DFT results

At the DFT-PBEsol level, Ag2Cd (#194) shows a DOS within ~0.4 eV of E_F of 0.321 states/eV per atom.

According to DFT-r2SCAN, W3MoGe2Si6 (C2/m) (-1% biaxial strain in the (100) plane) has a DOS within ~0.4 eV of E_F of 0.118 states/eV per atom, a strain energy of 4.718 meV per atom and an average in-plane stress (σ_xx + σ_yy)/2 (tensile > 0) of -5.469 GPa.

According to DFT-PBE, Hf2Ti5N7 (#12) (C2/m ordering, 43% unlike pairs) has a DOS within ~0.4 eV of E_F of 0.389 states/eV per atom and an energy relative to the C2/m ordering with 52% unlike pairs of -7.219 meV per atom.

According to vdW-DF-C09, Ge2V2Te5 (#164) (P-3m1 ordering, 43% unlike pairs) (remark: doubtful) has a DOS within ~0.4 eV of E_F of 0.673 states/eV per atom and a spin polarisation in the vicinity of the Fermi level of 86.59 %.

According to DFT-PBEsol, BAlAsSb (P3m1) (at 4 GPa) has a DOS within ~0.4 eV of E_F of 0.081 states/eV per atom.

According to DFT-r2SCAN, HfZr2TiSi4 (#6) (under biaxial strain of -1% in the (001) plane) (remark: doubtful: the average over energy may be far from the value at the Fermi level itself, and can even change the other way) has a DOS within ~0.4 eV of E_F of 0.305 states/eV per atom.

At the DFT-r2SCAN level, FePt3 (#123) shows a DOS within ~0.4 eV of E_F of 0.709 states/eV per atom and a largest single-site spin moment (m_max) of 3.535 μ_B. In the lab, FePt3 (Cu3Au type, Pm-3m) shows an ordered moment of 3.3 μB (for Fe, atomically ordered, neutron diffraction).

According to rev-vdW-DF2, Zr4Pb4C5Ge3 (#156) has a DOS within ~0.4 eV of E_F of 0.451 states/eV per atom.

At the DFT-PBEsol level, LiScN2Cl2 (#14) shows a DOS within ~0.4 eV of E_F of 0.350 states/eV per atom.

At the r2SCAN+rVV10 level, GaP2N3 (#63) shows a DOS within ~0.4 eV of E_F of 0.248 states/eV per atom.

According to rev-vdW-DF2, TaW3S7Se (P3m1) has a DOS within ~0.4 eV of E_F of 0.197 states/eV per atom.

According to DFT-PBEsol, NbMo2N3 (#187) (under biaxial strain of +1% in the (10-10) plane) has a DOS within ~0.4 eV of E_F of 0.431 states/eV per atom, a strain energy of 4.210 meV per atom and an average in-plane stress (σ_xx + σ_yy)/2 (tensile > 0) of 6.996 GPa.

At the WC level, CrTiCN (#8) shows a DOS within ~0.4 eV of E_F of 0.384 states/eV per atom and a largest single-site spin moment (m_max) of 1.664 μ_B.

At the DFT (LDA) level, HfZr2Ti3N6 (#156) shows a DOS within ~0.4 eV of E_F of 0.380 states/eV per atom.

According to DFT-PBE, HfZr2TiSi8 (#8) (sheared by +2.25% between the [001] and [010] axes) has a DOS within ~0.4 eV of E_F of 0.268 states/eV per atom, a strain energy of 2.778 meV per atom and a shear stress σ_s of 2.451 GPa.

According to DFT-r2SCAN, HfCo5NiGe6 (Cmm2) (at 10 GPa) has a DOS within ~0.4 eV of E_F of 0.545 states/eV per atom, a spin polarisation in the vicinity of the Fermi level of 5.69 % and a largest single-site spin moment (m_max) of 0.462 μ_B.

According to DFT-PBEsol, Si6C5Ge (#8) (under biaxial strain of +1% in the (001) plane) has a DOS within ~0.4 eV of E_F of 0.099 states/eV per atom.

At the r2SCAN+rVV10 level, Ti2Sn2S5Se3 (#6) (-2.4% [100] uniaxial strain) (remark: doubtful: the average over energy may be far from the value at the Fermi level itself, and can even change the other way) shows a DOS within ~0.4 eV of E_F of 0.202 states/eV per atom.

At the WC level, Ti3AlC2 MAX phase (+1.5% [0001] uniaxial strain) shows a DOS within ~0.4 eV of E_F of 0.334 states/eV per atom, a strain energy of 2.501 meV per atom and a uniaxial normal stress (compression negative) of 4.157 GPa.

According to DFT (LDA), InGaSe2 (#130) has a DOS within ~0.4 eV of E_F of 0.146 states/eV per atom.

At the LDA (VWN) level, Fe8Co7Ni (#123) (at 6 GPa) shows a DOS within ~0.4 eV of E_F of 0.949 states/eV per atom, a spin polarisation in the vicinity of the Fermi level of -57.34 % and a largest single-site spin moment (m_max) of 2.709 μ_B.

At the DFT-PBE level, MnFe2Co4Ni5 (#47) (at 8 GPa) shows a DOS within ~0.4 eV of E_F of 1.010 states/eV per atom, a spin polarisation in the vicinity of the Fermi level of -7.81 % and a largest single-site spin moment (m_max) of 2.677 μ_B.

At the rev-vdW-DF2 level, Sn3Si3C4Ge2 (#156) shows a DOS within ~0.4 eV of E_F of 0.138 states/eV per atom.

At the revPBE level, NbWV2O8 (#10) (+1% [100] uniaxial strain) shows a DOS within ~0.4 eV of E_F of 0.479 states/eV per atom, a spin polarisation in the vicinity of the Fermi level of 73.90 % and a largest single-site spin moment (m_max) of 1.666 μ_B.